First-principles data

optB88-vdW//rev-vdW-DF2 gives NH$_2$ on the θ-CuAl$_2$(101) surface terminated by Al and Cu (remark: the same calculation in rev-vdW-DF2 missed its lab check) an energy of formation from NH$_3$(g) and H$_2$(g) of -0.99 eV. r²SCAN+rVV10 predicts that an antipolar o-Hf$_{0.5}$Zr$_{0.5}$O$_2$ (010) film (Pbca, freestanding, 6 cation layers thick) (Miller indices referred to a 10.0 × 5.2 × 5.1 Å cell, alternating Hf and Zr planes, 2 O each replaced by 2 F per surface per 51 Å² cell) (remark: not checked against measurements) has a γ$_{surf}$ (mean of both faces, relative to the crystal and free HF and H2O at 0 K) of 0.1 J/m2, a formation energy relative to bulk monoclinic P21/c and gas-phase HF and H$_2$O at 0 K of 50.8 meV per cation, a relative energy of the parent bulk polymorph, referenced to bulk monoclinic P21/c of 21.6 meV per cation and an absolute value of the vacuum-level discontinuity across the film of 0.17 eV. HSE06 on r²SCAN geometries gives an In atom (neighbours O at 2.07, 2.09, 2.13, 2.15 and 2.26 Å; nearest metal Zn at 3.16 Å; 4.34 Å from the defect) at an O vacancy holding one H (charge 0; as H on metal; the missing O was bonded to 2 In and 2 Ga; nearest metals Ga at 2.0 Å, In at 2.1 Å, Ga at 2.2 Å, In at 2.2 Å and Zn at 3.4 Å) in non-crystalline In–Ga–Zn oxide with [In]:[Ga]:[Zn] = 2:3:1 (remark: not checked against measurements; a learned potential made the glass; it may ionize in a larger cell; this method's Ga and In couplings were 30 to 70% too small in two measured radicals; the isotropic part lacks core polarization; this form is never the stable one in HSE06) a ¹¹⁵In isotropic hyperfine coupling constant of 178 MHz, a principal value of A(¹¹⁵In) with the smallest magnitude of 177 MHz, a second-strongest principal hyperfine coupling to the indium-115 nucleus of 178 MHz and a principal ¹¹⁵In hyperfine coupling constant of greatest magnitude of 180 MHz. HSE06-D3(BJ)//r²SCAN+rVV10 predicts that the reaction O-WF4(OH)* + H2O → O-WF3(OH)2* + HF (co-reactant's ligand exchange; following O-H* + WF6 → O-WF5* + HF and then O-WF5* + H2O → O-WF4(OH)* + HF; the grafted W is bonded to one O of the surface) on α-cristobalite SiO$_2$(101) surface with 4.9 single silanol groups/nm² (cell area 1.63 nm²) (remark: r2SCAN+rVV10 missed its lab check on barriers) has an activation energy E$_a$ measured from the adsorbed state of 1.36 eV, a saddle-point energy relative to the reactant asymptote of 0.53 eV and a ΔE‡_rev (adsorbed products → TS) of 0.77 eV. HSE gives a pair made of oxygen-site carbon and hafnium-site scandium (C$_{O}$–Sc$_{Hf}$) in monoclinic HfO$_2$ in P2$_1$/c, monoclinic (charge +2, spin 1/2, on the O site with 3 Hf at a mean 2.08 Å, about C1 symmetry, nucleus: O with 4 Hf at 2.11 to 2.29 Å, 2.54 Å from the atom with the most spin) a net p-electron spin within the atom's projector augmented-wave sphere of 0.011 electrons. HSE06 on r²SCAN+rVV10 geometries gives a single layer of NbOI$_2$-type HfOI$_2$ (geometry optimization started from a polar phase) (remark: not checked against measurements; it has no polar well) a theoretical E$_{gap}$ of 2.1 eV. ωB97X-D3(BJ) predicts that RhH(CO)$_3$ + CH$_3$CH$_2$I → RhH(C$_2$H$_5$)I(CO)$_3$ (gas phase, oxidative addition) has a Hirshfeld charge q_Rh in reactant 1 of 0.07 e, a separation between the C and I atoms of the second reactant's reacting bond of 2.13 Å, a Mayer bond index for the C-I bond that reacts in the second reactant of 1.03 and a Hirshfeld charge of the reacting C atom in the second reactant of -0.08 e. binary-encounter-Bethe (BEB) theory on G0W0 levels//ωB97X-D3(BJ) gives gaseous Ni(CO)(PH3) (name: carbonyl(phosphine)nickel) (remark: not checked against measurements) an electron-impact ionisation rate coefficient for Maxwellian electrons at kT = 2 eV of 1.2e-15 m³/s, an electron-impact ionisation rate coefficient for Maxwellian electrons at kT = 3 eV of 5.6e-15 m³/s, an electron-impact ionisation rate coefficient for Maxwellian electrons at kT = 5 eV of 2.5e-14 m³/s and an electron-impact ionisation rate coefficient for Maxwellian electrons at kT = 10 eV of 1e-13 m³/s. rev-vdW-DF2//r²SCAN+rVV10 predicts that the reaction N(g) → N(surface) on initially bare Al(100), after adsorbing 18.9 N per nm² (1.27 nm² cell) (remark: r2SCAN+rVV10 missed its lab check; a rebuilt layer, which a real surface needn't reach) has a coverage-averaged reaction energy, 0 → this coverage of -7.46 eV. DD-PBE0 on HSE06 geometries gives a pair made of antimony on a lattice site and tellurium on a lattice site (Sb$_{Si}$–Te$_{Si}$) in diamond cubic Si in Fd$\bar{3}$m, cubic (charge 0, spin 1/2, about C3v symmetry, nucleus: Si with 4 Si at 2.36 Å, 4.48 Å from the atom with the most spin, mean of 3 alike) (remark: the cell is far too small for this state) a Voronoi atomic spin population ρ of 0.002 electrons. r²SCAN predicts that a pair made of arsenic-site sulfur and the arsenic vacancy (S$_{As}$–V$_{As}$) in zinc blende AsGa in F$\bar{4}$3m, cubic (spin state with total moment 0 μB for defect charge +2 and 1 μB for defect charge +1) (remark: one charge is never the lowest (negative U); the pair isn't bound at some charges; such energies were too low in their lab check) has a vertical PL energy, conduction band electron captured by the defect at q = +2 of 0.15 eV and a vertical excitation energy from the VBM to the defect level, initial charge state +2 of 0.81 eV. HSE gives zirconium-site manganese (Mn$_{Zr}$) in monoclinic O$_2$Zr (charge -2, spin 5/2, about C1 symmetry, nucleus: O with 3 Zr at 2.10 to 2.19 Å and 1 Mn at 2.45 Å, 2.45 Å from the atom with the most spin) an a$_{iso}$(¹⁷O) of -4.70 MHz, an anisotropic part b of the ¹⁷O hyperfine interaction (A∥ = a$_{iso}$ + 2b) of -1.05 MHz, a ¹⁷O quadrupole coupling constant of 1.45 MHz, an EFG asymmetry parameter η of 0.49, a Voronoi atomic spin population ρ of 0.029 electrons and a PAW-sphere s spin population of the atom of 0.003 electrons. GGA-PBEsol gives the open step along [11$\bar{2}$] on the N-terminated (111) surface of cubic NTi in Fm$\bar{3}$m, cubic (unreconstructed single-layer step, (7 11 9) vicinal, 13.4 Å terraces, lowest-energy PBEsol edge termination at midway chemical potentials, least-coordinated atom N with 3 neighbours, 1 fewer N per period than bulk plus terraces, Ti atom with 5 neighbours within 2.53 Å) a z − z$_{bulk}$ (z along the outward normal of the vicinal surface) of -0.07 Å, a mean signed deviation of bond lengths from their bulk values of -3.9 % and a centre of the occupied d band (ε$_d$ − E$_F$) of -3.59 eV. PBEsol on rescaled r²SCAN geometries predicts that F trapped at a vacancy of Ir in IrSi in Pnma (F next to 1 Si and 1 Ir, including the vacancy's formation, F taken from HF with release of H2, removed Ir referred to the pure element) (remark: not checked against measurements) has a solution energy without ZPE correction of 2.94 eV and a solution energy including r2SCAN zero-point energy of 2.90 eV. r²SCAN predicts that aluminum-site cadmium (Cd$_{Al}$) in cubic AlRu in Pm$\bar{3}$m, cubic has a QTAIM atomic charge q(Cd) of 0.19 e, an atomic magnetic moment of cadmium of 0 μB, a relaxation volume of 6.3 Å^3, a d$_{min}$(Cd-Ru) of 2.65 Å and a d$_{min}$(Cd-Al) of 2.99 Å. HISS + transition-state theory with r²SCAN prefactors predicts that interstitial H in amorphous In-W-Zn oxide (In:W:Zn = 3:1:2) (mean over sites) (remark: a learned potential made the glass; not checked against measurements) has a log10 k$_{hop}$(100 °C) in s⁻¹, minimum-E$_a$ H⁺ transfer to a neighbouring O, defect charge +1 of 3.3, a log10 k$_{hop}$(250 °C) in s⁻¹, minimum-E$_a$ H⁺ transfer to a neighbouring O, defect charge +1 of 6.0 and a log10 k$_{hop}$(400 °C) in s⁻¹, minimum-E$_a$ H⁺ transfer to a neighbouring O, defect charge +1 of 7.6.